Calculated properties

We ran PBE on modified-fluorite RuO₂ and found that its D(E) averaged from about 0.4 eV below to about 0.4 eV above EF is 0.491 states/eV per atom.